Relaxed structures from a DFT study of these cases:
- a Ga dangling bond (backed by three N) with Si in place of the Ga near the interface of SiO2 on the polar faces of Al0.25Ga0.75N
- a Ga dangling bond (backed by three N) near the interface of SiO2 on the polar faces of Al0.25Ga0.75N

They can include metastable forms and reference structures, such as a clean host or a free molecule. Learned potentials proposed many of the starting structures, and made any amorphous part.

A periodic cell (Al20Ga58H5N75O73Si34, charge -2), relaxed in r2SCAN:
265
Lattice="11.4786 0 0 -0.4415 11.4701 0 0.8757 -0.6175 24.9292" pbc="T T T"
N 2.251 8.834 0.402
N 8.447 7.176 0.47
N 4.572 11.047 0.548
N 9.35 4.148 0.635
N 5.379 7.917 0.643
N 6.194 4.883 0.703
N 3.249 5.707 0.672
N 0.108 6.437 0.651
N 1.819 0.401 0.825
N 7.17 1.893 0.826
N 0.983 3.383 0.802
N 10.704 9.554 0.795
N 7.73 10.312 0.791
N 10.322 1.129 0.886
N 4.079 2.689 0.919
Ga 7.981 5.397 1.226
Ga 1.87 7.02 1.226
Ga 10.245 7.704 1.203
Ga 4.045 9.284 1.187
Ga 6.74 0.075 1.32
Ga 3.688 0.838 1.276
Ga 11.102 4.689 1.298
Al 4.97 6.162 1.343
Ga 7.166 8.507 1.283
Al 0.998 10.054 1.251
Al 0.54 1.648 1.426
Ga 8.956 2.385 1.37
Ga 2.732 3.967 1.395
Al 9.432 10.846 1.391
Ga 5.857 3.16 1.47
N 3.665 0.845 3.24
N 11.109 4.678 3.234
N 7.971 5.436 3.2
N 4.948 6.207 3.236
N 1.917 7.002 3.201
N 10.216 7.709 3.166
N 7.095 8.476 3.216
N 4.048 9.213 3.174
N 1.043 9.973 3.153
N 6.711 0.081 3.258
N 0.568 1.637 3.28
N 8.91 2.398 3.302
N 2.749 3.99 3.319
N 9.382 10.787 3.254
N 5.847 3.198 3.374
Ga 0.108 6.469 3.839
Al 5.361 7.976 3.842
Al 2.321 8.748 3.846
Ga 10.72 9.495 3.825
Ga 1.889 0.318 3.852
Ga 10.261 1.116 3.891
Ga 7.147 1.866 3.942
Ga 4.059 2.643 3.924
Ga 0.972 3.429 3.92
Ga 9.332 4.2 3.895
Al 6.256 4.965 3.9
Al 3.202 5.738 3.882
Ga 8.452 7.21 3.855
Ga 7.599 10.266 3.883
Ga 4.509 11.01 3.891
N 5.341 8.01 5.742
N 1.867 0.327 5.782
N 10.243 1.106 5.808
N 0.932 3.439 5.839
N 9.375 4.205 5.828
N 6.253 4.959 5.785
N 3.165 5.744 5.773
N 0.127 6.436 5.791
N 8.447 7.227 5.789
N 2.336 8.724 5.752
N 10.7 9.502 5.751
N 7.547 10.299 5.82
N 4.523 10.994 5.841
N 7.119 1.829 5.866
N 4.044 2.637 5.853
Ga 0.54 1.613 6.436
Ga 8.912 2.388 6.435
Al 11.116 4.689 6.427
Al 1.863 6.977 6.401
Ga 10.233 7.724 6.4
Al 4.062 9.237 6.434
Ga 0.985 10.007 6.43
Ga 9.357 10.772 6.409
Al 6.689 0.074 6.453
Ga 3.624 0.827 6.47
Ga 5.824 3.176 6.483
Ga 2.717 3.953 6.452
Ga 8.009 5.45 6.497
Ga 4.936 6.231 6.497
Ga 7.107 8.493 6.464
N 6.674 0.095 8.332
N 8.899 2.378 8.343
N 11.106 4.658 8.298
N 1.859 6.956 8.28
N 10.196 7.729 8.307
N 4.1 9.208 8.327
N 9.346 10.762 8.32
N 3.587 0.867 8.412
N 0.552 1.574 8.353
N 5.786 3.215 8.428
N 2.748 3.912 8.38
N 7.959 5.424 8.437
N 7.07 8.462 8.41
N 0.969 10.06 8.357
N 4.978 6.22 8.477
Ga 10.226 1.082 8.946
Ga 11.533 6.468 8.906
Al 1.827 0.327 9.02
Ga 7.132 1.886 9.005
Al 4.041 2.66 8.956
Ga 0.958 3.38 9.006
Ga 9.345 4.156 9.007
Ga 2.286 8.763 8.989
Ga 10.676 9.491 9.027
Ga 7.575 10.271 8.969
Ga 4.484 11.002 9.004
Al 6.25 4.942 9.14
Ga 3.175 5.697 9.061
Ga 8.463 7.225 9.074
Al 5.357 7.987 9.12
N 4.036 2.678 10.808
N 11.491 6.563 10.824
N 1.82 0.438 10.87
N 10.211 1.084 10.851
N 7.188 1.893 10.931
N 0.909 3.351 10.931
N 9.364 4.088 10.919
N 2.327 8.664 10.862
N 10.502 9.367 10.916
N 7.558 10.296 10.874
N 8.551 7.222 11.018
N 4.438 10.98 10.991
N 6.263 4.932 11.101
N 3.094 5.712 11.054
N 5.349 8.027 11.064
Ga 3.579 0.885 11.267
Al 1.762 7.004 11.264
Ga 6.672 0.11 11.514
Al 0.48 1.559 11.486
Al 8.94 2.343 11.54
Ga 11.128 4.713 11.476
Ga 9.337 10.767 11.453
Ga 5.778 3.074 11.593
Ga 7.188 8.523 11.635
Al 3.913 9.218 11.65
Ga 2.67 3.861 11.661
Ga 8.129 5.411 11.69
Si 10.26 7.77 11.746
Ga 4.904 6.228 11.796
Ga 0.873 9.942 12.234
O 5.324 2.171 13.141
O 11.654 1.197 13.151
H 2.723 3.698 13.18
O 11.438 5.148 13.212
O 6.885 -0.104 13.279
O 9.171 2.157 13.252
O 3.305 9.078 13.285
O 8.73 5.27 13.403
O 7.535 8.914 13.4
O 4.969 6.217 13.643
O 9.075 11.078 13.674
Si 10.242 1.153 13.913
Si 7.511 10.409 13.982
Si 10.152 5.288 14.164
Si 5.405 2.382 14.726
Si 3.273 9.182 14.889
O 6.498 3.58 14.96
Si 4.352 6.321 15.125
O 3.894 2.712 15.224
O 10.297 4.055 15.221
O 10.193 6.59 15.176
O 4.307 10.377 15.166
O 3.131 5.234 15.264
O 10.629 1.491 15.458
O 3.714 7.757 15.467
O 7.009 10.466 15.532
O 5.914 1.169 15.671
O 1.292 3.207 15.652
Si 2.816 3.745 15.821
O 1.901 9.476 15.762
Si 5.535 11.052 15.935
Si 11.192 2.952 15.954
O 7.982 5.508 16.088
Si 7.338 4.007 16.259
O 5.405 6.207 16.387
Si 9.123 6.658 16.365
O 8.713 8.235 16.598
O 10.955 9.693 16.719
O 8.383 2.893 16.794
Si 1.033 9.394 17.123
O 3.09 3.805 17.403
Si 9.516 9.386 17.419
O 6.273 4.079 17.5
O 5.245 10.678 17.478
O 10.859 3.031 17.56
O 8.61 10.704 17.747
Si 5.838 5.601 17.831
O 9.702 6.229 17.827
O 1.11 7.961 17.944
Si 9.332 2.911 18.117
O 1.554 10.544 18.183
O 7.13 6.223 18.645
Si 3.25 4.632 18.753
O 4.558 5.595 18.811
O 9.931 8.879 18.912
Si 5.559 -0.369 19.015
O 9.171 1.558 18.975
O 1.97 5.594 18.951
Si 8.67 5.751 18.985
Si 8.604 0.057 19.096
O 8.871 4.14 19.09
O 4.587 0.929 19.158
Si 1.502 7.103 19.278
O 7.04 0.11 19.42
Si 1.786 -0.357 19.692
O 3.44 3.46 19.838
O 4.607 9.777 19.837
O 2.152 1.206 19.887
O 2.74 7.872 19.979
Si 3.627 1.881 20.07
O 11.301 10.858 20.136
Si 10.081 9.815 20.229
O 11.757 6.868 20.346
O 9.104 6.452 20.372
O 8.786 10.752 20.385
Si 3.383 9.162 20.71
O 2.265 10.329 20.768
Si 10.368 7.116 21.127
O 10.254 8.71 21.377
O 4.309 1.905 21.53
O 5.747 -0.264 22.08
O 3.667 8.697 22.252
Si 5.219 1.15 22.599
O 10.21 6.473 22.65
O 6.161 8.621 23.116
O 5.321 4.166 23.193
O 11.475 4.223 23.244
O 1.556 7.3 23.179
O 10.149 1.901 23.331
O 8.752 4.093 23.318
O 2.724 4.706 23.289
O 1.511 0.877 23.446
O 6.424 1.922 23.366
O 7.407 6.253 23.359
O 8.161 -0.567 23.521
O 4.676 6.59 23.485
O 8.734 8.331 23.496
Si 2.672 8.388 23.516
Ga 5.979 10.35 23.509
Ga 1.149 5.565 23.632
O 1.948 9.86 23.615
O 10.298 10.358 23.582
O 4.092 0.637 23.727
Ga 6.993 3.711 23.698
Si 8.961 6.752 23.662
Ga 11.246 0.596 23.843
Si 10.174 3.446 23.75
Si 4.175 5.066 23.802
Si 6.141 7.22 23.797
Si 2.669 -0.064 23.998
Si 8.826 9.856 23.953
H 8.001 1.248 24.73
H 1.889 2.754 24.707
H 11.529 9.027 24.703
H 5.049 2.123 24.837

A periodic cell (Al20Ga58H5N75O73Si34, charge +1, net moment 1 μB), relaxed in r2SCAN:
265
Lattice="11.4786 0 0 -0.4415 11.4701 0 0.8757 -0.6175 24.9292" pbc="T T T"
N 2.292 8.821 0.449
N 8.486 7.156 0.486
N 4.615 11.046 0.588
N 9.396 4.138 0.69
N 3.286 5.699 0.728
N 0.153 6.429 0.711
N 5.412 7.913 0.689
N 6.232 4.875 0.752
N 10.747 9.546 0.848
N 7.776 10.306 0.845
N 1.873 0.399 0.868
N 10.366 1.116 0.934
N 7.217 1.886 0.872
N 1.026 3.377 0.854
N 4.125 2.679 0.958
Ga 8.022 5.388 1.249
Ga 10.283 7.694 1.227
Ga 4.086 9.283 1.212
Ga 6.784 0.066 1.347
Ga 3.736 0.83 1.306
Ga 11.146 4.681 1.338
Ga 1.913 7.016 1.266
Ga 7.211 8.496 1.299
Al 1.046 10.049 1.276
Ga 9.006 2.374 1.406
Ga 2.778 3.957 1.429
Al 5.011 6.156 1.377
Al 9.477 10.838 1.433
Al 0.586 1.638 1.458
Ga 5.902 3.152 1.501
N 8.028 5.432 3.247
N 10.268 7.705 3.216
N 4.099 9.211 3.226
N 1.096 9.969 3.202
N 6.768 0.072 3.305
N 3.719 0.839 3.289
N 0.621 1.628 3.326
N 11.164 4.673 3.291
N 4.999 6.203 3.284
N 1.966 6.998 3.262
N 7.152 8.468 3.257
N 9.438 10.78 3.312
N 8.968 2.389 3.356
N 5.902 3.189 3.418
N 2.801 3.981 3.368
Ga 1.944 0.312 3.874
Ga 10.319 1.108 3.926
Ga 4.115 2.636 3.943
Ga 1.025 3.419 3.946
Ga 9.385 4.194 3.921
Al 6.312 4.96 3.918
Al 3.255 5.733 3.907
Ga 0.16 6.465 3.865
Ga 8.506 7.206 3.882
Al 5.417 7.973 3.861
Al 2.376 8.746 3.879
Ga 10.777 9.488 3.851
Ga 7.654 10.258 3.908
Ga 4.566 11.005 3.914
Ga 7.203 1.857 3.965
N 1.932 0.324 5.831
N 6.317 4.958 5.822
N 3.225 5.742 5.819
N 8.514 7.229 5.847
N 5.407 8.012 5.783
N 2.398 8.724 5.819
N 10.771 9.501 5.81
N 10.314 1.096 5.87
N 7.185 1.823 5.91
N 4.107 2.633 5.892
N 0.988 3.427 5.886
N 9.436 4.197 5.88
N 0.182 6.434 5.854
N 7.617 10.294 5.878
N 4.592 10.993 5.891
Al 11.178 4.679 6.447
Al 1.922 6.969 6.417
Ga 10.298 7.729 6.421
Al 4.136 9.242 6.449
Ga 1.052 10.016 6.449
Ga 9.425 10.765 6.437
Al 6.758 0.072 6.48
Ga 3.694 0.825 6.478
Ga 0.611 1.606 6.472
Ga 8.975 2.378 6.453
Ga 5.89 3.17 6.485
Ga 2.776 3.942 6.453
Ga 8.073 5.445 6.504
Ga 5.003 6.232 6.498
Ga 7.168 8.492 6.483
N 11.18 4.658 8.347
N 1.92 6.948 8.338
N 6.756 0.089 8.385
N 3.663 0.867 8.444
N 0.645 1.56 8.427
N 8.976 2.362 8.382
N 5.86 3.212 8.449
N 2.803 3.903 8.398
N 10.272 7.758 8.381
N 4.174 9.215 8.374
N 1.056 10.074 8.438
N 9.436 10.745 8.39
N 8.033 5.43 8.476
N 5.05 6.23 8.506
N 7.132 8.463 8.467
Al 4.111 2.659 8.944
Ga 0.11 6.457 8.893
Ga 2.38 8.747 8.923
Ga 10.308 1.078 8.976
Ga 7.201 1.893 9.02
Ga 1.029 3.373 9.034
Ga 9.412 4.143 9.006
Ga 3.266 5.665 9.035
Ga 10.77 9.514 9.035
Ga 7.653 10.268 8.998
Ga 4.555 11.029 9.027
Al 1.95 0.35 9.054
Al 6.312 4.936 9.127
Ga 8.517 7.227 9.05
Al 5.419 7.99 9.147
N 4.076 2.714 10.786
N 10.304 1.06 10.888
N 9.432 4.078 10.924
N 11.544 6.584 10.869
N 2.367 8.669 10.867
N 7.691 10.27 10.919
N 1.97 0.354 11.011
N 7.252 1.899 10.975
N 0.974 3.306 10.991
N 3.165 5.71 11.029
N 8.668 7.268 11.038
N 4.527 11.007 11.023
N 6.323 4.934 11.095
N 10.786 9.419 11.143
Al 1.85 6.953 11.196
N 5.366 8.058 11.151
Ga 6.787 0.099 11.522
Ga 3.801 0.985 11.524
Ga 11.172 4.647 11.533
Al 0.544 1.518 11.57
Al 9.018 2.333 11.551
Ga 5.819 3.067 11.586
Si 10.325 7.706 11.579
Ga 1.2 10.02 11.629
Ga 9.413 10.793 11.583
Ga 2.74 3.873 11.67
Ga 8.167 5.374 11.656
Ga 7.23 8.539 11.693
Al 3.955 9.321 11.665
Ga 4.961 6.201 11.808
O 5.077 1.959 13.032
O 2.64 9.766 13.108
O 11.717 0.931 13.188
O 9.32 2.128 13.242
H 2.78 3.753 13.186
O 11.408 5.241 13.223
O 6.948 -0.105 13.287
O 8.715 5.265 13.357
O 7.576 8.888 13.455
O 4.988 6.022 13.625
O 9.092 11.027 13.736
Si 10.301 1.081 13.969
Si 7.506 10.383 14.053
Si 10.104 5.293 14.173
Si 5.222 2.278 14.643
O 3.277 7.707 14.562
O 6.4 3.423 14.731
Si 2.996 9.287 14.684
O 4.384 10.064 14.885
Si 4.131 6.367 14.952
O 3.754 2.733 15.144
O 10.085 6.631 15.114
O 10.209 4.051 15.189
O 2.988 5.242 15.232
O 10.62 1.486 15.493
O 5.64 1.023 15.558
O 6.911 10.448 15.563
O 1.172 3.231 15.664
Si 2.701 3.757 15.822
O 7.761 5.624 15.837
O 1.894 9.539 15.829
Si 5.368 10.917 15.855
Si 11.083 2.981 16.001
Si 7.131 4.109 16.024
O 5.028 6.62 16.314
Si 8.943 6.713 16.252
O 8.634 8.306 16.498
O 10.93 9.669 16.639
O 8.154 3.052 16.694
O 5.923 4.306 17.091
Si 0.969 9.395 17.178
Si 9.478 9.42 17.343
O 4.863 10.566 17.338
O 2.975 3.797 17.389
O 10.627 3.099 17.559
Si 5.582 5.794 17.639
O 8.627 10.778 17.606
O 9.468 6.204 17.698
O 1.068 7.931 17.908
Si 9.066 2.998 18.049
O 1.443 10.535 18.249
O 6.92 6.314 18.444
O 4.39 5.651 18.708
O 8.867 1.62 18.842
Si 3.134 4.62 18.75
O 9.872 8.932 18.84
Si 5.368 -0.453 18.895
Si 8.474 0.065 18.938
Si 8.428 5.812 18.887
O 8.569 4.199 19.03
O 1.828 5.546 18.981
O 6.9 -0.063 19.131
O 4.486 0.898 19.104
Si 1.378 7.072 19.279
Si 1.691 -0.364 19.773
O 3.41 3.443 19.808
O 4.455 9.734 19.786
O 2.101 1.19 19.962
O 2.6 7.828 20.013
Si 3.588 1.861 20.075
Si 9.948 9.857 20.183
O 8.661 10.816 20.25
O 11.197 10.873 20.192
O 8.897 6.523 20.252
O 11.568 6.903 20.267
Si 3.275 9.116 20.72
O 2.159 10.285 20.825
Si 10.173 7.137 21.045
O 10.022 8.729 21.319
O 4.343 1.887 21.5
O 5.788 -0.268 22.076
O 3.645 8.657 22.241
O 10.086 6.449 22.543
Si 5.247 1.146 22.59
O 5.343 4.164 23.241
O 1.554 7.297 23.24
O 6.144 8.621 23.163
O 11.472 4.268 23.288
O 6.447 1.917 23.374
O 10.192 1.9 23.386
O 8.777 4.095 23.391
O 2.746 4.679 23.351
O 7.388 6.235 23.395
O 1.545 0.866 23.5
O 4.67 6.591 23.542
Si 2.698 8.366 23.546
Ga 6.015 10.361 23.517
O 8.202 -0.578 23.569
O 8.729 8.31 23.574
O 10.338 10.33 23.627
O 4.13 0.636 23.733
Ga 7.015 3.698 23.726
Ga 1.188 5.558 23.678
Si 8.948 6.722 23.669
O 1.998 9.846 23.678
Si 10.205 3.445 23.798
Si 6.141 7.218 23.837
Ga 11.278 0.576 23.877
Si 4.197 5.056 23.851
Si 2.715 -0.07 24.032
Si 8.862 9.839 23.999
H 8.055 1.242 24.775
H 1.933 2.748 24.757
H 11.568 9.023 24.756
H 5.093 2.106 24.873

A periodic cell (Al20Ga58H5N75O73Si34, charge +2), relaxed in r2SCAN:
265
Lattice="11.4786 0 0 -0.4415 11.4701 0 0.8757 -0.6175 24.9292" pbc="T T T"
N 8.49 7.154 0.492
N 2.295 8.821 0.456
N 4.618 11.046 0.59
N 9.399 4.138 0.7
N 3.288 5.701 0.734
N 0.156 6.43 0.718
N 5.415 7.914 0.693
N 6.234 4.876 0.76
N 1.876 0.398 0.875
N 10.369 1.115 0.942
N 7.22 1.887 0.877
N 1.029 3.379 0.86
N 10.75 9.543 0.859
N 7.779 10.305 0.856
N 4.127 2.68 0.961
Ga 8.024 5.387 1.248
Ga 10.285 7.693 1.228
Ga 4.09 9.284 1.208
Ga 6.785 0.066 1.342
Ga 3.741 0.831 1.3
Ga 11.15 4.682 1.339
Ga 1.917 7.017 1.264
Ga 7.213 8.495 1.297
Al 1.049 10.05 1.275
Ga 9.008 2.373 1.404
Ga 2.781 3.958 1.428
Al 5.014 6.157 1.378
Al 9.48 10.838 1.435
Al 0.59 1.639 1.456
Ga 5.904 3.152 1.501
N 10.271 7.705 3.23
N 4.103 9.212 3.23
N 1.099 9.969 3.211
N 6.77 0.073 3.308
N 3.723 0.839 3.291
N 0.624 1.629 3.329
N 11.168 4.673 3.301
N 8.031 5.432 3.256
N 5.002 6.203 3.289
N 1.969 6.998 3.272
N 7.156 8.467 3.264
N 9.442 10.779 3.321
N 8.97 2.388 3.361
N 5.905 3.188 3.423
N 2.804 3.981 3.373
Ga 10.782 9.489 3.849
Ga 1.949 0.316 3.867
Ga 10.323 1.112 3.919
Ga 4.118 2.636 3.94
Ga 1.031 3.417 3.943
Ga 9.387 4.192 3.916
Al 6.312 4.959 3.914
Al 3.26 5.731 3.904
Ga 0.165 6.464 3.861
Ga 8.507 7.205 3.88
Al 5.418 7.973 3.857
Al 2.382 8.746 3.874
Ga 7.654 10.259 3.898
Ga 4.569 11.006 3.909
Ga 7.204 1.856 3.962
N 1.937 0.327 5.832
N 6.318 4.957 5.825
N 3.23 5.739 5.823
N 5.409 8.011 5.787
N 2.403 8.724 5.823
N 10.774 9.501 5.828
N 10.319 1.099 5.872
N 7.188 1.823 5.914
N 4.11 2.633 5.896
N 0.994 3.424 5.89
N 9.438 4.194 5.884
N 0.185 6.433 5.875
N 8.517 7.229 5.864
N 7.616 10.295 5.878
N 4.594 10.993 5.895
Ga 8.975 2.376 6.449
Al 11.18 4.668 6.438
Al 1.935 6.971 6.409
Ga 10.3 7.725 6.405
Al 4.14 9.244 6.448
Ga 1.068 10.021 6.429
Ga 9.418 10.775 6.415
Al 6.757 0.074 6.477
Ga 3.698 0.827 6.476
Ga 0.616 1.605 6.47
Ga 5.891 3.167 6.481
Ga 2.78 3.94 6.452
Ga 8.072 5.435 6.491
Ga 5.006 6.231 6.494
Ga 7.163 8.498 6.47
N 11.183 4.647 8.349
N 1.934 6.951 8.34
N 6.759 0.088 8.388
N 3.667 0.867 8.448
N 0.648 1.557 8.434
N 8.979 2.361 8.386
N 2.805 3.902 8.404
N 10.276 7.754 8.426
N 4.176 9.216 8.38
N 1.07 10.078 8.44
N 9.428 10.756 8.383
N 5.861 3.209 8.452
N 8.032 5.419 8.476
N 5.054 6.23 8.512
N 7.126 8.468 8.469
Ga 0.146 6.432 8.836
Al 4.113 2.656 8.947
Ga 2.391 8.749 8.932
Ga 10.781 9.551 8.926
Ga 10.311 1.084 8.979
Ga 7.201 1.892 9.019
Ga 1.037 3.366 9.039
Ga 9.414 4.136 9.003
Ga 3.276 5.659 9.039
Ga 8.478 7.213 8.995
Ga 7.65 10.273 9.001
Ga 4.557 11.032 9.03
Al 1.96 0.357 9.063
Al 6.307 4.928 9.127
Al 5.415 7.989 9.149
N 4.078 2.716 10.791
N 10.31 1.045 10.892
N 9.435 4.071 10.925
N 11.557 6.603 10.854
N 2.374 8.674 10.878
N 7.699 10.268 10.92
N 1.976 0.352 11.02
N 7.256 1.898 10.978
N 0.973 3.306 11.002
N 3.166 5.709 11.035
N 8.683 7.271 11.04
N 4.532 11.008 11.028
N 6.326 4.935 11.096
Al 1.87 6.96 11.214
Si 10.321 7.742 11.164
N 5.375 8.057 11.158
N 10.788 9.398 11.243
Ga 6.787 0.102 11.526
Ga 3.812 0.99 11.544
Al 0.548 1.509 11.578
Al 9.022 2.32 11.551
Ga 5.82 3.063 11.594
Ga 11.163 4.618 11.557
Ga 9.4 10.799 11.628
Ga 2.746 3.871 11.681
Ga 8.16 5.338 11.666
Ga 7.216 8.562 11.709
Al 3.968 9.326 11.678
Ga 1.236 10.03 11.671
Ga 4.966 6.199 11.821
O 5.081 1.955 13.035
O 2.642 9.783 13.117
O 11.722 0.913 13.191
O 9.338 2.134 13.239
H 2.779 3.758 13.197
O 11.39 5.353 13.19
O 6.952 -0.126 13.284
O 8.716 5.288 13.355
O 7.611 8.883 13.459
O 5.002 6.021 13.63
O 9.095 11.033 13.736
Si 10.312 1.089 13.98
Si 7.51 10.376 14.068
Si 10.104 5.329 14.176
O 3.288 7.715 14.534
Si 5.233 2.286 14.65
O 6.411 3.432 14.721
Si 3.004 9.292 14.698
O 4.392 10.071 14.885
Si 4.138 6.376 14.954
O 3.767 2.746 15.146
O 10.077 6.669 15.103
O 10.249 4.068 15.154
O 2.993 5.252 15.227
O 10.63 1.504 15.496
O 5.656 1.028 15.555
O 6.912 10.446 15.571
O 1.189 3.237 15.657
Si 2.715 3.768 15.83
O 7.769 5.645 15.821
O 1.903 9.535 15.839
Si 5.37 10.923 15.867
Si 11.1 3.001 15.999
Si 7.138 4.129 16.016
O 5.028 6.64 16.314
Si 8.939 6.74 16.254
O 8.635 8.331 16.498
O 10.941 9.673 16.637
O 8.171 3.079 16.677
O 5.927 4.326 17.077
Si 0.976 9.399 17.191
Si 9.489 9.438 17.348
O 4.856 10.576 17.343
O 2.983 3.815 17.394
O 10.635 3.134 17.548
Si 5.587 5.81 17.64
O 8.644 10.801 17.599
O 9.472 6.221 17.691
O 1.075 7.934 17.914
Si 9.074 3.02 18.041
O 1.447 10.54 18.257
O 6.928 6.332 18.432
O 4.399 5.663 18.711
O 8.876 1.639 18.827
Si 3.143 4.632 18.762
O 9.881 8.949 18.843
Si 5.378 -0.443 18.905
Si 8.487 0.084 18.932
Si 8.434 5.829 18.884
O 8.571 4.216 19.022
O 1.837 5.556 18.997
O 6.913 -0.052 19.117
O 4.498 0.907 19.117
Si 1.385 7.082 19.291
Si 1.702 -0.353 19.783
O 3.424 3.452 19.813
O 4.472 9.74 19.793
O 2.107 1.202 19.962
O 2.607 7.844 20.02
Si 3.595 1.87 20.084
O 8.902 6.536 20.249
Si 9.954 9.872 20.191
O 8.674 10.84 20.246
O 11.211 10.876 20.211
O 11.573 6.92 20.275
Si 3.287 9.129 20.727
O 2.181 10.305 20.834
Si 10.175 7.149 21.049
O 10.012 8.74 21.325
O 4.34 1.895 21.514
O 5.797 -0.259 22.075
O 3.652 8.667 22.25
O 10.088 6.452 22.544
Si 5.25 1.151 22.597
O 5.348 4.168 23.246
O 1.56 7.296 23.245
O 6.149 8.622 23.166
O 11.476 4.267 23.299
O 6.447 1.92 23.388
O 10.19 1.899 23.4
O 8.782 4.103 23.404
O 2.748 4.676 23.36
O 7.39 6.233 23.4
O 1.548 0.869 23.512
O 4.67 6.594 23.548
Si 2.702 8.367 23.548
Ga 6.021 10.363 23.511
O 8.207 -0.577 23.58
O 8.73 8.307 23.587
O 10.344 10.326 23.641
O 4.136 0.628 23.741
Ga 7.019 3.701 23.727
Ga 1.191 5.559 23.679
Si 8.951 6.718 23.67
O 1.994 9.843 23.691
Si 10.208 3.446 23.805
Si 6.144 7.219 23.837
Ga 11.281 0.575 23.878
Si 4.2 5.058 23.853
Si 2.718 -0.072 24.036
Si 8.866 9.836 24.006
H 8.058 1.244 24.779
H 1.934 2.752 24.763
H 11.57 9.021 24.766
H 5.099 2.11 24.876
